First-principles data

Task: estimate the HISS result for a sheet of NbPdTe2 (P21/c) (2 layers).
Answer: theoretical energy band gap 0.0 eV

Q: What does HSE06+D3 give for Sn2PtS6 (C2/m)?
A: The V/N is 22 Å3/atom.

Q: What does DFT-r2SCAN give for AlCu5La2Pd (No. 8)?
A: The V/N is 18 Å3/atom.

Q: What does DD-r2SCANH give for the point defect P_S (1-fold site) in BiOS2Sb (No. 129) (doped with 25% phosphorus) (remark: doubtful)?
A: The theoretical gap between the highest occupied and lowest unoccupied levels is 0.000 eV, the total spin magnetic moment of the cell is 0.499 μ_B and the largest local magnetic moment (spin contribution) is 0.199 μ_B.

Task: estimate the MS0 result for the (11-20) surface of BaAgSi (P63/mmc) (10.9 Å film).
Answer: theoretical energy band gap 0.0 eV

Q: What does PET-OMAD-S+D3(BJ) (machine-learned potential) give for ordered W0.5Mo0.5STe (No. 10)?
A: The VRH shear modulus G is 46.57 GPa, the Hill-averaged Young's modulus is 115.6 GPa and the Poisson's ratio (Hill) is 0.241.

Task: estimate the DFT (LDA) result for the point defect V_Mg^{0} (site 1 of 5) in BiIn3Mg12 (No. 123) (cell size N_atoms = 32).
Answer: electronic density of states near the Fermi level (within about 0.4 eV) 0.395 states/eV per atom

Q: What does DFT-r2SCAN give for a (100)-oriented surface of Pd3W (No. 59) (thickness t = 9.0 Å)?
A: The specific surface energy is 2.0 J/m2.

Q: What does HISS give for the (010) surface of In2AlSb3 (Cmc21) (9.1 Å film) (remark: doubtful: it includes the strain energy of another functional's geometry)?
A: The specific surface energy is 0.3 J/m2.

Task: estimate the r2SCAN+D4 result for the point defect C_P (4-fold site) in Cu4LaP3 (No. 123) (1 out of 12).
Answer: electronic density of states near the Fermi level (within about 0.4 eV) 0.333 states/eV per atom

Q: What does AM05 give for In2Mg5Rh (No. 38)?
A: The E_form is -0.2 eV/atom.

Task: estimate the DFT-HSE06 result for a (010)-oriented surface of CdInLiSe3 (No. 8) (thickness t = 6.3 Å).
Answer: electron affinity (EA) 3.8 eV

Q: What does DFT (LDA) give for a (110) thin film of Co2MgNb (about 11 Å thick, with gallium in place of the outermost magnesium)?
A: The theoretical energy band gap is 0.0 eV.

Q: What does DFT-r2SCAN give for Zn substituting for Fe in Fe2AlGe (Fm-3m) (1 in 16) (remark: doubtful: the cells may be in different spin or electronic states, so their differences needn't come from the stated change)?
A: The electronic density of states near the Fermi level (within about 0.4 eV) is 0.607 states/eV per atom, the near-EF spin polarization is -17.12 %, the total spin magnetic moment of the cell is 2.547 μ_B and the largest local magnetic moment (spin contribution) is 1.148 μ_B.

Task: estimate the DFT-r2SCAN result for the point defect V_Se^{0} (next to 6 Mg) in MgScSe2 (No. 164) (cell size N_atoms = 36).
Answer: mean outward NN displacement Δr around the defect -0.126 Å and maximum host-atom displacement 0.153 Å

Q: What does GAM give for the (100) surface of Ba2Sr8Mg (C2/m) (8.3 Å film)?
A: The WF is 2.4 eV.

Q: What does SevenNet-l3i5 (machine-learned potential) give for AgOSeY (No. 166)?
A: The elastic stiffness c44 is 40.54 GPa, the Poisson's ratio (Hill) is 0.343, the longitudinal sound velocity vl (polycrystalline) is 4.394 km/s, the aggregate shear-wave velocity VS is 2.149 km/s and the elastic Debye temperature θD is 268.6 K.

Task: estimate the HISS result for the (100) surface of CoPt4Ni4 (I4/mmm) (15.8 Å film).
Answer: electronic density of states near the Fermi level (within about 0.2 eV) 0.254 states/eV per atom, near-EF spin polarization -20.93 % and largest local magnetic moment (spin contribution) 2.534 μ_B

Task: estimate the DFT-r2SCAN result for a (010)-oriented surface of Pt3Ti2 (No. 63) (thickness t = 9.5 Å).
Answer: mean NN distance 2.605 Å, slab thickness between the outermost nuclei 7.122 Å and shortest interatomic contact 2.582 Å

Q: What does DFT-PBEsol give for Cu3Pt4Sn (No. 139)?
A: The electronic density of states near the Fermi level (within about 0.2 eV) is 0.343 states/eV per atom, the VRH shear modulus G is 68.35 GPa, the Hill-averaged Young's modulus is 185.5 GPa, the elastic stiffness c11 is 294.4 GPa, the elastic stiffness c12 is 167.3 GPa and the elastic stiffness c13 is 192.2 GPa.

Q: What does DFT-r2SCAN give for a neutral Ta vacancy (site 1 of 2) in HfTa4VC4 (P2/m) (30-atom cell)?
A: The mean outward NN displacement Δr around the defect is 0.020 Å and the maximum host-atom displacement is 0.096 Å.

Task: estimate the DFT-PBEsol result for the (100) surface of Ni2AgSn (Ama2) (4.4 Å film).
Answer: electronic density of states near the Fermi level (within about 0.2 eV) 0.705 states/eV per atom

Q: What does DFT-PBEsol give for a neutral H interstitial in ZrIr7 (Fm-3m) (32-atom cell)?
A: The electronic density of states near the Fermi level (within about 0.4 eV) is 0.705 states/eV per atom.

Q: What does DFT-HSE06 give for Chevrel-phase Mo6Se8Y?
A: The electronic density of states near the Fermi level (within about 0.4 eV) is 0.271 states/eV per atom.

Task: estimate the DFT-PBEsol result for the (110) surface of LaCN2F (P21/m) (9.4 Å film).
Answer: specific surface energy 0.5 J/m2

Task: estimate the DFT (LDA) result for Li2MgSnSe2S2 (Pc).
Answer: theoretical energy band gap 2.0 eV

Task: estimate the DFT-r2SCAN result for the point defect As_Se in ordered GeS1.5Se0.5 (No. 8) (1 out of 6) (remark: doubtful: it includes the strain energy of another functional's geometry).
Answer: energy of substitution 1.4 eV

Task: estimate the N12 result for a (110)-oriented surface of Ag4Al3Cu (No. 10) (thickness t = 7.4 Å).
Answer: electronic density of states near the Fermi level (within about 0.2 eV) 0.344 states/eV per atom

Q: What does DFT-HSE06 give for a (110)-oriented surface of H6KRhSr (No. 216) (thickness t = 8.1 Å)?
A: The electron affinity (EA) is 1.6 eV.

Task: estimate the DFT-PBEsol result for the point defect V_Ti^{0} (site 2 of 5) in Mo3N4Ti5 (No. 25) (cell size N_atoms = 24).
Answer: electronic density of states near the Fermi level (within about 0.4 eV) 0.626 states/eV per atom

Task: estimate the LDA (VWN) result for a (110)-oriented surface of AlCoMnPt (No. 216) (thickness t = 6.3 Å).
Answer: theoretical energy band gap 0.0 eV

Q: What does DFT-r2SCAN give for a (100)-oriented surface of N5Ti4 (No. 87) (thickness t = 6.6 Å)?
A: The specific surface energy is 1.7 J/m2.